Relaxed structures from a DFT study of Pt on Zr's site in HfZrO4 (P21)

They can include metastable forms and reference structures, such as a clean host or a free molecule. Learned potentials proposed many of the starting structures, and made any amorphous part.

A periodic cell (Hf32O128PtZr31, charge +3, atomic moments summing to 0.9 μB), relaxed in r2SCAN:
192
Lattice="10.1016 -10.1551 -0.0009 -10.1016 -10.1551 0.0009 -10.097 0 -10.5312" pbc="T T T"
Hf -14.011 -15.204 -10.362
Hf -8.847 -15.188 -10.398
Hf -19.036 -10.183 -10.442
Hf -13.976 -10.159 -10.352
Hf -8.925 -10.18 -10.355
Hf -13.972 -5.08 -10.357
Hf -8.938 -5.069 -10.351
Hf -3.919 -10.177 -10.344
O -7.923 -1.792 -9.851
O -7.968 -17.067 -9.761
O -7.902 -11.968 -9.819
O -2.857 -11.953 -9.822
O -12.951 -11.941 -9.817
O -12.972 -6.888 -9.83
O -7.893 -6.86 -9.82
O -2.705 -6.753 -9.744
O -10.217 -18.852 -9.306
O -10.34 -14.161 -9.326
O -5.245 -13.96 -9.319
O -15.376 -8.89 -9.305
O -10.305 -8.916 -9.338
O -5.236 -8.874 -9.313
O -10.308 -3.773 -9.315
O -5.278 -3.798 -9.326
O -0.196 -11.341 -9.157
O -5.272 -16.51 -9.124
O -10.286 -11.506 -9.111
O -15.347 -11.422 -9.126
O -5.227 -11.418 -9.116
O -10.293 -6.346 -9.116
O -5.196 -6.345 -9.119
O -2.829 -9.379 -8.658
O -7.939 -19.745 -8.638
O -13.055 -14.463 -8.614
O -7.907 -14.5 -8.64
O -2.897 -14.533 -8.604
O -13.01 -9.452 -8.597
O -7.944 -9.449 -8.607
O -7.961 -4.353 -8.599
Pt -8.753 -18.036 -8.168
Zr -14 -12.659 -8.052
Zr -13.965 -7.613 -8.057
Zr -8.925 -7.613 -8.059
Zr -8.926 -2.508 -8.065
Zr -8.903 -12.715 -8.034
Zr -3.847 -12.691 -8.048
Zr -3.876 -7.597 -8.042
Zr -6.209 -15.188 -7.759
O -9.752 -16.434 -7.727
Zr -16.273 -10.175 -7.682
Zr -11.285 -10.166 -7.74
Zr -6.241 -10.142 -7.722
Zr -1.178 -10.136 -7.732
Zr -11.282 -5.061 -7.71
Zr -6.26 -5.068 -7.726
Zr -11.471 -15.123 -7.634
O -7.261 -17.231 -7.226
O -12.262 -12.004 -7.177
O -7.216 -11.982 -7.178
O -2.149 -11.952 -7.186
O -12.287 -6.893 -7.17
O -7.219 -6.914 -7.175
O -7.204 -1.851 -7.184
O -2.166 -6.864 -7.142
O -4.871 -13.965 -6.672
O -9.925 -8.883 -6.679
O -4.842 -8.889 -6.661
O 0.266 -8.819 -6.714
O -9.919 -3.784 -6.652
O -4.891 -3.806 -6.658
O -9.949 -13.949 -6.639
O -14.947 -8.887 -6.639
O -4.959 -16.506 -6.464
O -14.957 -11.423 -6.46
O -9.904 -11.41 -6.463
O -4.855 -11.426 -6.457
O 0.194 -11.384 -6.465
O -4.866 -6.348 -6.451
O -9.929 -6.34 -6.423
O 0.102 -6.29 -6.291
O -7.262 -14.494 -6.005
O -2.221 -14.466 -5.966
O 2.883 -9.464 -5.954
O -12.292 -9.432 -5.969
O -7.24 -9.413 -5.963
O -2.172 -9.42 -5.974
O -7.261 -4.353 -5.944
O -2.258 -4.282 -5.933
Hf -6.224 -17.817 -5.384
Hf -11.26 -12.654 -5.416
Hf -6.214 -12.689 -5.428
Hf -1.164 -12.687 -5.422
Hf -1.26 -7.666 -5.37
Hf -11.288 -7.63 -5.426
Hf -6.232 -7.62 -5.425
Hf -6.244 -2.548 -5.427
Hf -3.884 -15.244 -5.098
Hf -13.967 -10.161 -5.083
Hf -8.92 -10.15 -5.111
Hf -3.885 -10.165 -5.082
Hf 1.2 -10.166 -5.079
Hf -8.936 -5.083 -5.061
Hf -3.935 -5.074 -5.068
Hf -8.881 -15.141 -5.015
O -2.871 -17.039 -4.575
O -7.898 -11.966 -4.56
O 2.211 -6.834 -4.6
O 2.195 -11.952 -4.549
O -2.839 -11.943 -4.548
O -7.897 -6.886 -4.526
O -2.88 -6.869 -4.546
O -2.835 -1.772 -4.541
O -5.25 -13.97 -4.068
O -10.295 -8.894 -4.083
O -5.245 -8.89 -4.054
O -0.186 -8.892 -4.082
O -5.267 -3.806 -4.05
O -0.214 -13.968 -4.042
O 4.85 -8.894 -4.049
O -0.205 -3.783 -4.036
O -5.246 -16.51 -3.853
O -10.267 -11.422 -3.875
O -5.222 -11.426 -3.862
O -0.175 -11.424 -3.853
O 4.867 -11.428 -3.86
O -0.181 -6.334 -3.886
O -0.164 -16.515 -3.766
O -5.254 -6.351 -3.838
O -2.901 -19.589 -3.351
O -2.876 -9.423 -3.359
O 2.173 -9.418 -3.35
O -7.93 -14.5 -3.327
O -2.901 -14.545 -3.341
O 2.158 -14.513 -3.326
O -7.938 -9.44 -3.345
O -2.915 -4.382 -3.337
Zr -3.914 -17.771 -2.81
Zr -8.924 -12.674 -2.773
Zr -3.856 -12.7 -2.791
Zr 1.175 -12.687 -2.784
Zr -8.907 -7.647 -2.779
Zr -3.872 -7.611 -2.774
Zr 1.166 -7.609 -2.794
Zr -3.877 -2.54 -2.792
Zr -11.309 -10.192 -2.533
Zr -6.226 -10.16 -2.472
Zr -1.187 -10.164 -2.454
Zr 3.858 -10.159 -2.458
Zr -6.233 -5.057 -2.465
Zr -1.195 -5.067 -2.46
Zr -6.227 -15.231 -2.446
Zr -1.204 -15.225 -2.43
O -2.202 -17.083 -1.939
O -7.222 -11.961 -1.911
O -2.154 -11.997 -1.903
O 2.884 -11.976 -1.905
O -2.161 -6.905 -1.919
O 2.886 -6.916 -1.931
O -2.157 -1.861 -1.935
O -7.3 -6.826 -1.81
O -4.886 -13.961 -1.395
O 0.199 -13.982 -1.383
O -9.97 -8.922 -1.437
O -4.9 -8.873 -1.383
O 0.173 -8.891 -1.413
O 5.225 -8.894 -1.39
O -4.877 -3.806 -1.389
O 0.175 -3.813 -1.391
O -4.857 -16.506 -1.178
O -9.919 -11.44 -1.222
O -4.859 -11.419 -1.197
O 0.18 -11.438 -1.181
O 5.244 -11.426 -1.195
O -4.874 -6.349 -1.193
O 0.19 -6.349 -1.198
O 0.069 -16.51 -0.946
O -2.25 -14.46 -0.714
O 2.859 -14.453 -0.702
O 7.87 -9.486 -0.731
O -7.286 -9.378 -0.717
O -2.223 -9.407 -0.708
O 2.841 -9.421 -0.689
O -2.21 -4.338 -0.693
O 2.836 -4.334 -0.702
Hf -1.331 -17.887 -0.275
Hf -6.238 -12.691 -0.167
Hf 3.883 -12.673 -0.155
Hf -6.208 -7.628 -0.168
Hf -1.18 -7.623 -0.166
Hf 3.856 -7.624 -0.163
Hf -1.195 -2.543 -0.171
Hf -1.19 -12.726 -0.149

A periodic cell (Hf16O64PtZr15), relaxed in r2SCAN with forces of up to 0.12 eV/Å left:
96
Lattice="-0.0046 0 10.5321 10.0993 0 5.2652 -0.0023 10.1551 5.266" pbc="T T T"
O 2.183 0.694 1.91
Pt 1.286 2.348 2.507
O 2.886 3.167 3.38
O 0.275 1.304 3.914
O 5.275 1.263 3.899
O 0.233 3.813 3.946
O 0.172 6.359 3.867
O 2.897 0.688 4.598
O 7.943 0.712 4.628
O 2.831 5.832 4.559
Hf 3.866 2.516 5.13
Hf 1.16 5.087 5.402
Hf 1.193 0.011 5.476
O 7.144 3.216 5.926
O 2.189 3.289 5.985
O 2.211 8.413 5.985
O 4.848 1.258 6.504
O 4.846 6.348 6.458
O 9.952 1.384 6.587
O 4.826 3.811 6.688
O 2.163 0.727 7.217
O 7.203 0.697 7.225
O 2.142 5.801 7.172
O 7.192 5.768 7.17
Zr 1.159 2.576 7.722
Zr 6.213 2.558 7.74
Zr 1.179 7.645 7.732
Zr 6.24 7.601 7.736
Zr 8.935 5.083 8.022
Zr 3.874 0.008 8.091
Zr 8.92 0.031 8.088
Zr 3.833 5.087 8.085
Zr 3.923 10.145 8.115
O 7.933 3.25 8.601
O 2.897 8.309 8.617
O 7.942 8.327 8.605
O 2.859 3.246 8.678
O 5.215 6.343 9.126
O 0.162 6.374 9.135
O 0.178 1.295 9.166
O 5.234 1.278 9.174
O 0.217 3.83 9.246
O 5.223 3.807 9.344
O 0.193 8.919 9.347
O 5.249 8.879 9.355
O 2.824 5.799 9.848
O 7.887 5.823 9.821
O 2.846 0.741 9.855
O 7.949 0.747 9.86
Hf 8.943 2.58 10.336
Hf 3.854 2.541 10.4
Hf 3.863 7.601 10.379
Hf 8.912 7.622 10.358
Hf 1.147 0.033 10.686
Hf 6.234 0.011 10.722
Hf 1.106 5.073 10.74
Hf 6.219 5.075 10.691
Hf 6.235 10.154 10.733
O 7.239 3.27 11.228
O 7.241 8.342 11.238
O 2.203 8.364 11.252
O 2.13 3.252 11.367
O 9.899 1.304 11.748
O 4.84 6.335 11.731
O 9.903 6.381 11.729
O 4.847 1.268 11.765
O 4.846 3.802 11.929
O 9.886 3.845 11.867
O 9.911 8.942 11.933
O 4.869 8.878 11.962
O 7.197 5.781 12.445
O 7.2 0.718 12.482
O 2.133 5.798 12.456
Zr 6.219 2.559 13.002
Zr 1.174 7.645 13.013
Zr 6.226 7.611 13.014
Zr 8.911 0.026 13.347
Zr 3.817 5.066 13.315
Zr 8.915 5.116 13.324
O 7.923 3.278 13.882
O 2.89 8.335 13.893
O 7.939 8.343 13.872
O 5.199 6.337 14.382
O 5.176 3.803 14.594
O 0.192 8.901 14.608
O 5.248 8.889 14.626
O 7.867 5.846 15.085
Hf 8.911 2.602 15.623
Hf 3.87 7.622 15.638
Hf 8.921 7.642 15.627
Hf 6.197 5.067 15.958
O 7.255 8.374 16.508
O 9.658 3.98 16.963
O 9.916 6.431 17.009
O 4.883 8.887 17.222
O 9.924 8.931 17.22

A periodic cell (Hf16O64PtZr15), relaxed in r2SCAN with forces of up to 0.19 eV/Å left:
96
Lattice="-0.0046 0 10.5321 10.0993 0 5.2652 -0.0023 10.1551 5.266" pbc="T T T"
O 2.174 0.637 1.921
Pt 1.29 2.318 2.433
O 2.868 3.159 3.35
O 0.268 1.308 3.874
O 5.278 1.254 3.89
O 0.171 6.364 3.861
O 0.173 3.841 4.033
O 2.898 0.681 4.586
O 7.944 0.714 4.615
O 2.829 5.82 4.557
Hf 3.856 2.511 5.116
Hf 1.153 5.081 5.41
Hf 1.195 0.007 5.456
O 7.163 3.223 5.927
O 2.192 3.283 5.979
O 2.212 8.395 5.976
O 4.849 1.255 6.491
O 9.955 1.349 6.549
O 4.848 6.339 6.453
O 4.832 3.804 6.684
O 2.163 0.714 7.205
O 7.21 0.696 7.213
O 2.143 5.795 7.183
O 7.195 5.761 7.169
Zr 1.165 2.566 7.723
Zr 6.216 2.552 7.733
Zr 1.181 7.638 7.727
Zr 6.248 7.588 7.734
Zr 8.936 5.067 8.037
Zr 8.919 0.021 8.082
Zr 3.836 5.079 8.076
Zr 3.937 10.128 8.112
O 7.925 3.246 8.598
O 2.9 8.297 8.613
O 7.94 8.335 8.603
O 2.868 3.236 8.663
O 0.178 1.286 9.149
O 5.211 6.337 9.12
O 0.168 6.366 9.133
O 5.238 1.267 9.161
O 0.21 3.822 9.266
O 5.229 3.8 9.338
O 0.196 8.912 9.336
O 5.251 8.871 9.353
O 2.849 0.731 9.847
O 7.948 0.733 9.848
O 7.877 5.835 9.816
O 2.829 5.784 9.852
Hf 8.941 2.572 10.34
Hf 3.868 2.528 10.383
Hf 3.865 7.592 10.374
Hf 8.91 7.619 10.353
Hf 1.153 0.008 10.663
Hf 1.109 5.067 10.731
Hf 6.218 5.073 10.688
Hf 6.238 10.149 10.725
O 7.243 3.272 11.227
O 7.24 8.34 11.236
O 2.202 8.355 11.24
O 2.144 3.226 11.325
O 9.907 1.293 11.729
O 4.84 6.329 11.729
O 9.897 6.372 11.728
O 4.845 1.257 11.758
O 4.853 3.799 11.928
O 9.893 3.829 11.904
O 9.909 8.926 11.921
O 4.869 8.872 11.955
O 7.197 5.774 12.444
O 7.205 0.72 12.467
O 2.131 5.784 12.451
Zr 6.218 2.553 12.998
Zr 1.171 7.636 13.002
Zr 6.227 7.602 13.009
Zr 8.912 0.02 13.333
Zr 3.811 5.054 13.314
Zr 8.914 5.108 13.323
Zr 3.871 10.153 13.344
O 7.916 3.272 13.884
O 2.889 8.323 13.884
O 7.942 8.33 13.868
O 5.2 6.325 14.379
O 5.164 3.791 14.596
O 0.193 8.895 14.593
O 5.248 8.877 14.617
O 7.872 5.835 15.088
Hf 8.914 2.593 15.622
Hf 3.873 7.608 15.629
Hf 8.924 7.634 15.625
Hf 6.198 5.058 15.956
Hf 6.234 10.153 15.979
O 7.258 8.366 16.504
O 9.708 3.933 17.017
O 9.91 6.41 17.003
O 4.889 8.873 17.216
O 9.923 8.92 17.206

A periodic cell (Hf16O64PtZr15, charge -2), relaxed in r2SCAN:
96
Lattice="-0.0046 0 10.5321 10.0993 0 5.2652 -0.0023 10.1551 5.266" pbc="T T T"
Pt 1.436 2.332 2.333
O 2.939 3.195 3.349
O 5.276 1.27 3.908
O 0.312 1.364 3.88
O 0.204 6.418 3.87
O 0.028 3.982 4.228
O 2.916 0.664 4.599
O 7.936 0.724 4.603
O 2.895 5.726 4.567
Hf 3.875 2.529 5.095
Hf 1.18 0.052 5.439
Hf 6.234 0.007 5.453
Hf 1.168 5.125 5.456
O 2.069 8.041 5.755
O 7.168 3.208 5.937
O 2.184 3.249 5.966
O 4.852 1.258 6.505
O 10.033 1.343 6.508
O 4.867 6.326 6.47
O 4.844 3.806 6.69
O 2.158 0.688 7.232
O 7.242 0.701 7.202
O 2.142 5.737 7.241
O 7.208 5.761 7.203
O 1.983 9.864 7.333
Zr 6.229 2.548 7.738
Zr 1.192 2.58 7.75
Zr 6.242 7.591 7.742
Zr 1.249 7.736 7.678
Zr 3.883 0 8.09
Zr 9.004 0.092 8.077
Zr 3.85 5.089 8.106
Zr 8.978 5.055 8.071
Zr 3.837 10.061 8.105
O 2.928 3.188 8.64
O 7.937 3.221 8.597
O 3.038 8.052 8.613
O 7.941 8.354 8.597
O 0.179 1.314 9.146
O 5.248 1.258 9.175
O 5.256 6.33 9.154
O 0.212 6.416 9.155
O 0.255 3.844 9.293
O 5.24 8.892 9.341
O 0.203 8.952 9.327
O 5.259 3.797 9.358
O 7.953 0.723 9.845
O 7.881 5.857 9.828
O 2.859 0.697 9.941
O 2.889 5.711 9.91
Hf 3.882 2.54 10.415
Hf 8.96 2.584 10.368
Hf 3.883 7.565 10.411
Hf 8.915 7.633 10.352
Hf 6.251 5.072 10.711
Hf 1.121 5.102 10.758
O 7.267 3.274 11.248
O 7.198 8.316 11.208
O 2.195 8.364 11.203
O 2.217 3.325 11.272
O 9.912 1.314 11.75
O 4.812 1.232 11.788
O 4.876 6.317 11.752
O 9.893 6.384 11.758
O 4.894 3.78 11.946
O 9.787 8.912 11.86
O 9.925 3.837 11.996
O 4.874 8.883 11.962
O 7.202 0.719 12.463
O 2.15 5.84 12.472
O 7.231 5.781 12.47
Zr 6.234 2.545 13.041
Zr 6.263 7.619 13.016
Zr 1.172 7.68 12.995
Zr 8.924 0.052 13.346
Zr 3.82 5.036 13.321
Zr 8.968 5.14 13.348
O 2.932 8.316 13.842
O 7.945 3.278 13.904
O 7.962 8.352 13.868
O 5.228 6.33 14.388
O 5.231 3.81 14.608
O 0.191 8.94 14.566
O 5.266 8.881 14.607
O 7.9 5.857 15.11
Hf 8.954 2.599 15.637
Hf 3.889 7.554 15.6
Hf 8.945 7.664 15.616
Hf 6.237 5.058 15.982
Hf 1.159 10.1 15.997
Hf 6.231 10.15 15.984
O 7.249 8.362 16.507
O 9.657 3.993 16.98
O 9.922 6.455 17.029
O 4.847 8.847 17.187
O 9.915 8.956 17.188

A periodic cell (Hf32O128PtZr31, charge -2), relaxed in r2SCAN:
192
Lattice="10.1016 -10.1551 -0.0009 -10.1016 -10.1551 0.0009 -10.097 0 -10.5312" pbc="T T T"
Hf -13.956 -15.244 -10.358
Hf -19.042 -10.208 -10.358
Hf -8.925 -10.117 -10.36
Hf -3.855 -10.149 -10.355
Hf -8.983 -15.208 -10.325
Hf -13.997 -10.146 -10.35
Hf -13.976 -5.066 -10.347
Hf -8.913 -5.024 -10.344
O -8.032 -2.116 -10.054
O -2.897 -11.987 -9.866
O -2.928 -6.939 -9.887
O -7.896 -16.966 -9.816
O -12.956 -11.937 -9.834
O -7.892 -11.907 -9.841
O -12.956 -6.873 -9.825
O -7.904 -6.879 -9.845
O -10.544 -16.31 -9.375
O -10.163 -18.959 -9.308
O -5.249 -13.958 -9.337
O -10.273 -13.853 -9.319
O -15.401 -8.905 -9.292
O -5.243 -8.884 -9.333
O -10.298 -8.84 -9.327
O -10.303 -3.771 -9.315
O -5.232 -3.817 -9.341
O -15.36 -11.453 -9.155
O -0.312 -11.394 -9.214
O -5.222 -16.5 -9.124
O -10.286 -11.356 -9.136
O -5.229 -11.414 -9.113
O -10.281 -6.307 -9.126
O -5.25 -6.338 -9.124
O -12.989 -14.535 -8.611
O -7.947 -14.459 -8.62
O -2.885 -14.517 -8.604
O -13.009 -9.433 -8.61
O -7.945 -9.429 -8.602
O -2.851 -9.448 -8.614
O -7.953 -4.41 -8.58
O -8.121 -0.27 -8.493
Pt -8.666 -17.961 -8.211
Zr -13.961 -12.704 -8.067
Zr -3.847 -12.674 -8.06
Zr -8.928 -12.628 -8.068
Zr -8.908 -7.57 -8.073
Zr -3.857 -7.603 -8.082
Zr -8.853 -2.411 -8.136
Zr -13.98 -7.599 -8.038
Zr -11.23 -15.249 -7.74
Zr -6.285 -15.232 -7.742
Zr -16.377 -10.235 -7.708
Zr -11.288 -10.105 -7.731
Zr -6.226 -10.132 -7.733
Zr -1.089 -10.055 -7.735
Zr -11.248 -5.01 -7.735
Zr -6.234 -5.047 -7.718
O -7.189 -17.059 -7.184
O -7.201 -11.959 -7.189
O -12.264 -11.947 -7.201
O -2.144 -11.947 -7.203
O -12.259 -6.878 -7.189
O -7.193 -6.916 -7.19
O -2.166 -6.919 -7.213
O -7.07 -2.082 -7.194
O -4.877 -13.954 -6.684
O -9.902 -13.888 -6.675
O -4.849 -8.879 -6.668
O -9.916 -8.839 -6.67
O 0.312 -8.779 -6.663
O -4.84 -3.807 -6.652
O -9.879 -3.738 -6.67
O -14.953 -8.868 -6.648
O -4.863 -16.483 -6.464
O -14.957 -11.403 -6.469
O -9.915 -11.365 -6.472
O -4.844 -11.408 -6.461
O 0.203 -11.356 -6.482
O -9.897 -6.299 -6.477
O -4.843 -6.339 -6.458
O 0.016 -6.175 -6.315
O -7.252 -14.474 -5.965
O -2.19 -14.453 -5.975
O 2.903 -9.481 -5.95
O -12.301 -9.384 -5.962
O -7.242 -9.399 -5.955
O -2.142 -9.406 -5.976
O -2.222 -4.275 -5.976
O -7.197 -4.415 -5.902
Hf -6.236 -17.772 -5.461
Hf -11.281 -12.673 -5.453
Hf -1.15 -12.647 -5.468
Hf -6.221 -12.678 -5.449
Hf -11.27 -7.579 -5.447
Hf -6.214 -7.593 -5.432
Hf -1.144 -7.572 -5.439
Hf -6.208 -2.564 -5.404
Hf -8.939 -15.207 -5.095
Hf -3.875 -15.21 -5.117
Hf -13.987 -10.127 -5.099
Hf -8.925 -10.128 -5.095
Hf -3.848 -10.134 -5.112
Hf 1.175 -10.104 -5.105
Hf -3.856 -5.063 -5.1
Hf -8.926 -5.044 -5.101
O -2.846 -17.008 -4.571
O 2.198 -11.959 -4.588
O -7.904 -11.937 -4.583
O -2.836 -11.929 -4.574
O -7.901 -6.871 -4.561
O -2.834 -6.852 -4.558
O 2.193 -6.876 -4.571
O -2.852 -1.774 -4.568
O -5.236 -13.939 -4.083
O -0.196 -13.925 -4.069
O -10.29 -8.853 -4.071
O -5.235 -8.868 -4.068
O -0.197 -8.853 -4.059
O 4.853 -8.867 -4.052
O -0.2 -3.777 -4.066
O -5.228 -3.809 -4.042
O -5.224 -16.486 -3.88
O -0.19 -16.468 -3.895
O -10.282 -11.394 -3.874
O -5.221 -11.395 -3.872
O -0.172 -11.387 -3.874
O 4.876 -11.41 -3.856
O -5.23 -6.338 -3.849
O -0.158 -6.326 -3.788
O -2.891 -14.507 -3.358
O -2.89 -19.574 -3.344
O -7.943 -14.505 -3.328
O 2.149 -14.514 -3.33
O -7.943 -9.451 -3.317
O -2.892 -9.428 -3.348
O 2.157 -9.445 -3.34
O -2.881 -4.353 -3.337
Zr -3.866 -17.74 -2.801
Zr -8.918 -12.662 -2.809
Zr -3.86 -12.666 -2.812
Zr 1.186 -12.659 -2.807
Zr -8.923 -7.578 -2.805
Zr -3.87 -7.591 -2.792
Zr 1.195 -7.589 -2.783
Zr -3.862 -2.519 -2.792
Zr -6.229 -15.224 -2.491
Zr -1.174 -15.191 -2.48
Zr -11.28 -10.117 -2.468
Zr -6.226 -10.141 -2.462
Zr -1.181 -10.12 -2.469
Zr 3.876 -10.128 -2.462
Zr -1.172 -5.051 -2.455
Zr -6.245 -5.068 -2.443
O -7.171 -11.993 -1.974
O -2.147 -17.029 -1.928
O -2.151 -11.962 -1.937
O 2.897 -11.977 -1.931
O -7.195 -6.935 -1.904
O -2.161 -6.896 -1.914
O 2.919 -6.924 -1.94
O -2.156 -1.814 -1.931
O -4.864 -13.953 -1.427
O 0.166 -13.925 -1.4
O -4.881 -8.87 -1.384
O 0.174 -8.859 -1.396
O 5.248 -8.871 -1.4
O -9.929 -8.849 -1.409
O -4.873 -3.797 -1.4
O 0.187 -3.781 -1.401
O 0.248 -16.469 -1.281
O -4.851 -16.486 -1.216
O -9.905 -11.395 -1.242
O -4.841 -11.411 -1.214
O 0.2 -11.39 -1.205
O 5.238 -11.408 -1.194
O -4.859 -6.335 -1.182
O 0.202 -6.318 -1.169
O -2.212 -14.457 -0.712
O 2.833 -14.484 -0.702
O -2.215 -9.403 -0.697
O 2.852 -9.394 -0.703
O 7.928 -9.427 -0.684
O 2.901 -4.423 -0.712
O -2.202 -4.336 -0.692
O -7.252 -9.445 -0.614
Hf -1.144 -17.714 -0.182
Hf -6.214 -12.739 -0.206
Hf -1.177 -12.659 -0.175
Hf 3.87 -12.69 -0.162
Hf -1.179 -7.584 -0.161
Hf 3.887 -7.595 -0.168
Hf -1.182 -2.518 -0.171
Hf -6.235 -7.607 -0.131

A periodic cell (Hf16O64PtZr15, charge -4), relaxed in r2SCAN with forces of up to 0.16 eV/Å left:
96
Lattice="-0.0046 0 10.5321 10.0993 0 5.2652 -0.0023 10.1551 5.266" pbc="T T T"
O 2.155 0.409 1.941
Pt 2.409 2.278 2.681
O 2.618 3.895 3.795
O 0.197 6.353 3.816
O 5.315 1.261 3.929
O 0.155 1.208 4.051
O 7.895 0.704 4.574
O 2.999 0.413 4.781
Hf 3.79 2.454 5.001
Hf 1.294 4.945 5.32
Hf 1.133 0.012 5.465
Hf 6.228 0.025 5.476
O 7.17 3.22 5.932
O 2.176 8.332 5.947
O 2.152 3.087 6.024
O 9.809 1.199 6.458
O 4.817 1.309 6.494
O 4.866 6.377 6.455
O 4.845 3.85 6.658
O 7.184 0.696 7.22
O 2.154 5.693 7.157
O 7.193 5.741 7.187
O 2.083 0.639 7.275
Zr 6.186 2.555 7.735
Zr 1.201 7.584 7.693
Zr 6.255 7.598 7.742
Zr 1.175 2.544 7.804
Zr 3.851 0.057 8.076
Zr 9.011 0.091 8.087
Zr 8.965 5.007 8.051
Zr 3.858 5.083 8.077
Zr 3.895 10.147 8.132
O 2.953 3.206 8.563
O 7.885 3.213 8.603
O 2.942 8.227 8.558
O 7.965 8.311 8.588
O 5.211 1.292 9.143
O 0.151 6.339 9.095
O 5.227 6.345 9.12
O 0.172 1.285 9.198
O 0.201 3.82 9.293
O 0.232 8.851 9.318
O 5.288 8.867 9.349
O 5.234 3.828 9.363
O 10.061 3.913 9.477
O 7.859 0.75 9.828
O 2.821 5.859 9.796
O 7.856 5.869 9.81
O 2.828 0.769 9.888
Hf 8.944 2.523 10.384
Hf 3.836 2.562 10.436
Hf 3.84 7.636 10.353
Hf 8.949 7.581 10.358
Hf 6.237 0.014 10.705
Hf 1.139 5.082 10.73
Hf 6.22 5.102 10.7
Hf 1.117 0.025 10.75
O 2.203 3.443 11.038
O 2.153 8.299 11.227
O 7.265 8.354 11.225
O 7.262 3.315 11.264
O 4.932 1.286 11.721
O 9.936 6.306 11.677
O 4.884 6.41 11.697
O 9.854 1.291 11.845
O 9.95 3.789 11.985
O 4.887 3.878 11.957
O 9.905 8.841 11.952
O 4.87 8.922 11.958
O 2.184 5.873 12.427
O 7.215 0.708 12.469
O 7.222 5.817 12.456
Zr 6.21 2.568 13.012
Zr 1.179 7.658 13.005
Zr 6.26 7.665 12.991
Zr 8.935 5.059 13.294
Zr 8.906 0.035 13.373
Zr 3.852 5.167 13.362
O 7.929 3.244 13.895
O 2.91 8.389 13.867
O 7.949 8.354 13.877
O 5.257 6.381 14.392
O 5.198 3.802 14.562
O 0.19 8.897 14.613
O 5.262 8.929 14.594
O 7.889 5.814 15.1
O 2.846 6.058 15.125
Hf 8.93 7.615 15.607
Hf 3.884 7.697 15.645
Hf 8.958 2.565 15.7
Hf 6.209 5.059 15.97
O 7.253 8.341 16.494
O 9.73 3.925 17.038
O 9.903 6.423 17.01
O 4.893 8.904 17.221
O 9.898 8.925 17.193

A periodic cell (Hf16O64PtZr15, charge +4, net moment 2 μB), relaxed in HSE06:
96
Lattice="-0.0046 0 10.5321 10.0993 0 5.2652 -0.0023 10.1551 5.266" pbc="T T T"
O 2.18 0.643 1.857
Pt 1.318 2.241 2.318
O 0.311 3.817 2.811
O 2.731 3.061 3.333
O 0.281 1.328 3.749
O 5.284 1.271 3.888
O 0.15 6.344 3.877
O 0.128 3.837 4.202
O 7.92 0.631 4.486
O 2.917 0.676 4.538
Hf 3.913 2.462 5.188
Hf 1.218 5.184 5.519
O 2.238 3.342 5.912
O 2.165 8.372 5.939
O 7.37 3.373 6.021
O 10.015 1.455 6.423
O 4.838 6.335 6.437
O 4.909 1.254 6.508
O 4.916 3.78 6.692
O 2.236 0.794 7.134
O 7.302 0.8 7.119
O 7.167 5.843 7.138
O 2.197 5.872 7.182
Zr 1.185 2.505 7.695
Zr 6.219 7.622 7.703
Zr 1.176 7.687 7.724
Zr 6.268 2.555 7.75
Zr 3.895 5.1 8.038
Zr 8.908 0.003 8.052
Zr 8.742 5.196 8.136
Zr 3.986 10.108 8.124
O 7.924 8.286 8.579
O 2.884 8.367 8.603
O 7.923 3.327 8.651
O 2.767 3.35 8.673
O 0.127 1.242 8.993
O 5.217 1.294 9.135
O 0.21 6.364 9.115
O 5.226 6.357 9.104
O 5.207 3.82 9.314
O 0.187 8.924 9.297
O 5.261 8.887 9.308
O 0.041 3.82 9.509
O 2.819 0.782 9.805
O 7.908 0.764 9.772
O 2.886 5.845 9.791
O 7.85 5.87 9.833
Hf 3.871 2.542 10.321
Hf 8.813 2.489 10.422
Hf 3.88 7.628 10.357
Hf 8.922 7.647 10.364
Hf 1.246 5.126 10.61
Hf 6.182 5.096 10.703
Hf 1.234 10.107 10.679
Hf 6.24 10.116 10.725
O 7.17 3.289 11.235
O 2.205 8.341 11.244
O 2.072 3.231 11.307
O 7.25 8.363 11.263
O 9.932 1.211 11.648
O 4.851 6.359 11.75
O 4.795 1.265 11.766
O 9.892 6.406 11.777
O 4.754 3.804 11.938
O 4.887 8.884 11.946
O 9.922 8.992 11.891
O 9.936 3.808 11.968
O 7.221 0.788 12.397
O 2.204 5.817 12.384
O 7.207 5.789 12.444
Zr 6.147 2.552 12.968
Zr 1.195 7.55 13.001
Zr 6.263 7.614 13.012
Zr 3.882 5.175 13.295
Zr 3.885 10.138 13.323
Zr 8.896 5.1 13.354
O 7.823 3.283 13.848
O 2.839 8.377 13.872
O 7.941 8.379 13.877
O 5.213 6.362 14.37
O 0.16 8.87 14.525
O 5.088 3.804 14.583
O 5.222 8.898 14.582
O 2.818 5.84 15.016
O 7.853 5.875 15.041
Hf 8.761 2.419 15.462
Hf 3.859 7.629 15.619
Hf 8.924 7.591 15.621
Hf 1.133 10.11 15.801
Hf 6.199 5.077 15.927
Hf 6.206 10.152 15.959
O 7.279 8.421 16.514
O 9.869 6.142 16.985
O 9.945 8.781 17.18
O 4.874 8.883 17.189
Zr 8.879 10.069 18.47
